Calculated properties

Formula	Space group	Case	measured	Functional	Remark	Result
Er3Ni4Ge4	No. 71	-	-	r²SCAN	-	E_f -0.78 eV/atom
Hf5Nb3	No. 166	-	-	r²SCAN	-	magnetic moment 0.00 μ_B/atom
Ca2MnAl3	No. 5	double counting: fixed, bands: pbesol, kelvin: 600	-	PBEsol+DMFT at 600 K with a fixed double counting	-	share of the density of states projected onto magnetic ions at the poorer gap edge in dynamical mean-field theory (0 if there is no gap or a wide band sets it) 0.00 %; site-averaged persistent magnetic moment μ_Mn in DMFT 3.60 μ_B
CuFeScIrO5	P3m1	-	-	r²SCAN	-	E_f -1.76 eV/atom
Sc5Ge2	R-3m	-	-	r²SCAN	-	E_f -0.51 eV/atom
NaInO2	No. 166	-	-	r²SCAN	-	volume per atom 12.4 A^3/atom
AlSi3N5	No. 160	-	-	r²SCAN	-	E_f -1.19 eV/atom
YReN3	No. 62	(121) face	-	r²SCAN	-	vacuum work function 4.27 eV
Mg2Sc2Se5	No. 2	-	-	r²SCAN+rVV10	-	magnetic moment 0.00 μ_B/atom
SnNb2O5	No. 13	-	-	r²SCAN+rVV10	the magnetic order is undecided	maximum magnetic moment on an individual atom 0.33 μ_B; spontaneous magnetization 0.00 T; magnitude of the spin polarization at the Fermi level 0.00 %; min(E_non-FM) − E_FM 0.0 meV per magnetic atom
ZnTi5N6	No. 12	-	-	r²SCAN	-	modulus of rigidity 178 GPa; Young's modulus of elasticity 441 GPa
V4CrRh	P63/mmc	-	-	r²SCAN	-	calculated density 7.55 g/cc; energy above the convex hull of competing phases 318 meV per atom; crystal binding energy relative to isolated atoms 4.54 eV/atom; D(E_F) 0.91 per eV per atom
Cu5TeS4	No. 164	-	-	r²SCAN+rVV10	-	calculated density 5.33 g/cc; energy above the convex hull of competing phases 15 meV per atom; crystal binding energy relative to isolated atoms 3.78 eV/atom; D(E_F) 0.52 per eV per atom
CaYPt2	No. 63	-	-	revTPSS	-	E_f -0.93 eV/atom
Sm2YCuO5	No. 187	-	-	r²SCAN	-	volume per atom 16.2 A^3/atom
Ge3Se7	No. 166	-	Ge0.30Se0.70 (alloy, amorphous): density = 4.34 g/cm³	r²SCAN+rVV10	-	calculated density 5.36 g/cc; energy above the convex hull of competing phases 207 meV per atom; crystal binding energy relative to isolated atoms 3.17 eV/atom; D(E_F) 0.15 per eV per atom